In the lab, SrTiO3 (Pm-3m) shows an electronic permittivity of 6.1 (from refractive index squared). With DFT (r2SCAN), we obtain for cubic perovskite SrTiO₃ an electronic permittivity by r2SCAN of 5.64.

In experiments on CdSiAs2 (I-42d), the electronic permittivity is 11.6 (in the basal plane). Calculations on chalcopyrite CdSiAs₂ with DFT (r2SCAN) yield an electronic permittivity by r2SCAN of 11.28.

With DFT (r2SCAN), we obtain for MgZn₇O₈ in P3m1 an electronic permittivity by r2SCAN of 4.05.

Calculations on Cu₂Ga₂Se₃S in C2 with DFT (r2SCAN) yield an electronic permittivity by r2SCAN of 8.91.

Calculations on Ca₄TeS₃ in R3m with DFT (r2SCAN) yield an electronic permittivity by r2SCAN of 3.66.

With DFT (r2SCAN), we obtain for Li₂In₂SiS₆ in Cc an electronic permittivity by r2SCAN of 4.79.

Calculations on TiV2O7 in Pa-3 with DFT (r2SCAN) yield an electronic permittivity by r2SCAN of 4.86.

With DFT (r2SCAN), we obtain for Zn2Al2S5 in P21 an electronic permittivity by r2SCAN of 4.83.

Calculations on AgMg₂AlTe₄ in I4̄2m with DFT (r2SCAN) yield an electronic permittivity by r2SCAN of 6.04.

Calculations on Na₃LaO₃ in Pm3̄m with DFT (r2SCAN) yield an electronic permittivity by r2SCAN of 3.37.

With DFT (r2SCAN), we obtain for Mg₄Sb₂O₉ in P3̄c1 an electronic permittivity by r2SCAN of 3.38.

With DFT (r2SCAN), we obtain for Ba₄Ti₃O₁₀ in Fmm2 an electronic permittivity by r2SCAN of 4.99.